Relaxed structures from a DFT study of the reaction SiH3Cl* → SiH2Cl* + H* on Si-terminated tetragonal WSi2(112) precovered with 6.4 Br per nm²

They can include metastable forms and reference structures, such as a clean host or a free molecule. Learned potentials proposed many of the starting structures, and made any amorphous part.

A slab (Br8Si60W24), relaxed in rev-vdW-DF2 with the first 48 atoms held:
92
Lattice="12.8777 0 0 -3.2607 9.6582 0 0 0 25" pbc="T T F"
Si 3.079 3.092 6
Si 9.518 3.092 6
Si -0.154 6.311 6
Si 6.285 6.311 6
Si 3.051 9.531 6
Si 9.49 9.531 6
Si 5.51 2.3 6.67
Si 11.949 2.3 6.67
Si 2.276 5.519 6.67
Si 8.715 5.519 6.67
Si -0.957 8.739 6.67
Si 5.482 8.739 6.67
W 1.479 1.485 7.322
W 7.918 1.485 7.322
W 4.685 4.705 7.322
W 11.124 4.705 7.322
W 1.451 7.924 7.322
W 7.89 7.924 7.322
Si 3.887 0.671 7.973
Si 10.326 0.671 7.973
Si 0.654 3.89 7.973
Si 7.093 3.89 7.973
Si 3.86 7.109 7.973
Si 10.299 7.109 7.973
Si 3.085 3.098 8.643
Si 9.524 3.098 8.643
Si -0.148 6.317 8.643
Si 6.29 6.317 8.643
Si 3.057 9.537 8.643
Si 9.496 9.537 8.643
W 5.493 2.283 9.294
W 11.932 2.283 9.294
W 2.26 5.503 9.294
W 8.699 5.503 9.294
W -0.973 8.722 9.294
W 5.465 8.722 9.294
Si 1.462 1.468 9.946
Si 7.901 1.468 9.946
Si 4.668 4.688 9.946
Si 11.107 4.688 9.946
Si 1.435 7.907 9.946
Si 7.874 7.907 9.946
Si 3.893 0.676 10.616
Si 10.332 0.676 10.616
Si 0.66 3.896 10.616
Si 7.099 3.896 10.616
Si 3.866 7.115 10.616
Si 10.304 7.115 10.616
W 3.092 3.084 11.323
W 9.514 3.087 11.284
W -0.136 6.309 11.286
W 6.283 6.295 11.301
W 3.035 9.546 11.255
W 9.491 9.531 11.273
Si 5.445 2.31 11.907
Si 11.964 2.291 11.861
Si 8.698 5.503 11.88
Si -0.95 8.734 11.877
Si 5.438 8.758 11.885
Si 2.259 5.513 12
Si 8.041 1.433 12.605
Si 4.758 4.678 12.624
Si 1.463 1.452 12.723
Si 1.483 7.948 12.67
Si 7.883 7.898 12.712
Si 11.086 4.671 12.783
W 10.277 7.115 13.111
W 10.386 0.696 13.185
W 0.614 3.844 13.162
W 7.156 3.94 13.236
W 3.916 7.168 13.16
W 3.893 0.621 13.278
Si -0.29 6.485 13.8
Si 9.566 3.047 13.884
Si 2.914 3.315 13.915
Si 6.315 6.269 13.904
Si 9.482 9.451 13.863
Si 6.218 1.538 14.034
Si 5.807 8.603 14.345
Si 12.099 2.179 14.491
Si 9.021 5.429 14.494
Si -1.089 8.764 14.518
Si 2.73 8.923 14.561
Si 3.583 5.437 14.797
Br 0.531 5.217 15.581
Br 3.379 1.825 15.697
Br 6.703 3.043 15.811
Br 12.03 2.085 16.758
Br 9.014 5.491 16.76
Br -1.256 8.506 16.77
Br 2.542 8.817 16.824
Br 4.107 5.28 16.983
